Computed values

[r2SCAN+U] Ba2Mn2F11 (P32): C11 = 60.9 GPa, C12 = 25.1 GPa, C13 = 29.2 GPa, C33 = 77.6 GPa, C44 = 21.4 GPa, C14 = 2.5 GPa
[r2SCAN+U] Cd2MnSbO6 (C2/m): ⟨V_Bader⟩(Cd) = 14.1 Å^3, ⟨V_Bader⟩(Mn) = 8.1 Å^3, ⟨V_Bader⟩(Sb) = 8.8 Å^3, ⟨V_Bader⟩(O) = 12.0 Å^3
[r2SCAN+rVV10] C8H7EuO9S (P-1): average Bader charge of Eu = 2.24 e, average Bader charge of H = 0.41 e, average Bader charge of C = 0.41 e, average Bader charge of O = -1.30 e, average Bader charge of S = 3.41 e
[DFT-r2SCAN] EuIrP (P213): free-carrier plasma frequency = 2.04 eV, rms electron group velocity at E_F = 2.06 ×10⁵ m/s, λ × ρ_0 = 36.7 ×10⁻¹⁶ Ω m², transport spin polarization P_t = -54 %
[DFT-r2SCAN] Sr3TaO6 (C2/m): tantalum electric field gradient (V_zz) = 7.09 ×10²¹ V/m², η_Q(Ta) = 0.98, magnitude of e²qQ/h at the Ta site = 543 MHz, highest nuclear quadrupole resonance frequency of tantalum = 105 MHz
[DFT-r2SCAN] Cd2OTe (I-42d): bulk-to-shear modulus ratio = 4.48, longitudinal sound velocity v_L = 3.66 km s⁻¹, shear wave velocity = 1.52 km s⁻¹, mean sound speed = 1.72 km s⁻¹, T_Debye = 178 K, κ_ph,min = 0.45 W/(m·K)
[r2SCAN+rVV10] Bi6SnSe10 (R-3m): formation enthalpy = -0.44 eV per atom
[DFT-r2SCAN] Pd3AgSe (Pa-3): C11 = 147 GPa, C12 = 114 GPa, C44 = 28.3 GPa
[r2SCAN+rVV10 shifted to the HSE06 gap] ordered K0.8Na0.2I (R-3m): energy at which direct absorption first reaches 1 per micrometre = 4.94 eV, theoretical energy difference ΔE (absorption onset minus band gap) = 0.03 eV, energy at which direct absorption first reaches 10 per micrometre = 5.78 eV, 589 nm absorption coefficient due to k-conserving transitions = 0.00 per μm, theoretical maximum power conversion efficiency of a 0.5 μm thick solar cell from direct absorption = 0.0 %
[r2SCAN+rVV10] La8Sn3Bi3 (C2): ⟨V_Bader⟩(La) = 26.4 Å^3, ⟨V_Bader⟩(Sn) = 43.1 Å^3, ⟨V_Bader⟩(Bi) = 44.1 Å^3
[DFT-r2SCAN] Na3PaF7 (Cm): magnitude of m_s(Pa) with SOC = 0.72 μB, total spin mag. moment incl. SO coupling = 0.94 μB per formula unit
[DFT-r2SCAN] CeMg3 (Fm-3m): ε_2^inter(3 eV) = 7.9, ε_2^inter(5 eV) = 6.4
[r2SCAN+U+rVV10] CrH2P3O10·2H2O (P2/c): conduction-band mass along the layers = 14 m_0, density of states effective mass for electrons = 8.7 m_0, N_C (300 K) = 6.5e+20 cm⁻³, energy separation to the next conduction band of the same spin = 0.00 eV, opposite-spin CB edge relative to the overall CB minimum = 0.70 eV, hole effective mass = 5.9 m_0
[DFT-r2SCAN] Pd6GaSb (P4/mmm): ε_2^inter(3 eV) = 13, ε_2^inter(5 eV) = 5.9
[r2SCAN+SOC] Ni2Pt3Au (P4/mmm): magnetic anisotropy constant K = -3.49 MJ/m³, anisotropy energy E_ani = -0.93 meV per magnetic atom, spin magnetization = 0.40 T
[DFT-r2SCAN] Sr2Mg4Zn3Al (P-4m2): Sr 4d projected DOS at the Fermi level (states/eV per Sr atom) = 1.01, Zn 3d projected DOS at the Fermi level (states/eV per Zn atom) = 0.006, Al 3p projected DOS at the Fermi level (states/eV per Al atom) = 0.69